DFT results

1. WC2 [P6_222]: PBE lowest ω_opt(Γ) (< 0 if imaginary) -438.0 cm⁻¹
2. Sb2Te3 [Pnma]: SevenNet-l3i5+D3(BJ) (machine-learned potential) lowest ω_opt(Γ) (< 0 if imaginary) 15.52 cm⁻¹
3. AgAl3 [P4/mmm], -2% biaxial strain in the (001) plane: PBE lowest ω_opt(Γ) (< 0 if imaginary) 69.80 cm⁻¹
4. AsScSeTe2 [R3m]: PET-OMAD-S+D3(BJ) (machine-learned potential) lowest ω_opt(Γ) (< 0 if imaginary) 53.73 cm⁻¹
5. wurtzite ZnS, +3.6% shear strain between [11-20] and [1-100]: PBE lowest ω_opt(Γ) (< 0 if imaginary) 68.64 cm⁻¹
6. ZnGeN2 [R3m]: SevenNet-l3i5 (machine-learned potential) lowest ω_opt(Γ) (< 0 if imaginary) 121.4 cm⁻¹
7. CoPdCu [P-3m1]: MACE-MPA-0 (machine-learned potential) lowest ω_opt(Γ) (< 0 if imaginary) 52.49 cm⁻¹
8. ordered Si0.5Ge0.5 [P3m1], +2% biaxial strain in the (0001) plane: MACE-MPA-0 (machine-learned potential) lowest ω_opt(Γ) (< 0 if imaginary) 63.16 cm⁻¹
9. cubic Na3Sb [Fm-3m]: MACE-MPA-0 (machine-learned potential) lowest ω_opt(Γ) (< 0 if imaginary) 81.78 cm⁻¹
10. MgZnO2 [Cmmm]: PET-OMAD-S (machine-learned potential) lowest ω_opt(Γ) (< 0 if imaginary) 66.98 cm⁻¹
11. MoSeTe, ultrathin sheet, +3% biaxial strain in its plane: Stillinger-Weber (force field) lowest ω_opt(Γ) (< 0 if imaginary) 136.4 cm⁻¹
12. HfZrSiGe [Pm]: MACE-MPA-0 (machine-learned potential) lowest ω_opt(Γ) (< 0 if imaginary) 94.08 cm⁻¹
13. corundum-type Rh2O3: r²SCAN lowest ω_opt(Γ) (< 0 if imaginary) 200.0 cm⁻¹
14. ScNbC2 [P4/mmm]: PBEsol lowest ω_opt(Γ) (< 0 if imaginary) 221.6 cm⁻¹
15. Si6GeSn5 [P3m1]: GFN1-xTB (tight binding) lowest ω_opt(Γ) (< 0 if imaginary) 20.57 cm⁻¹
16. Pb4SSeTe2 [R3m]: PET-OMAD-S (machine-learned potential) lowest ω_opt(Γ) (< 0 if imaginary) 30.29 cm⁻¹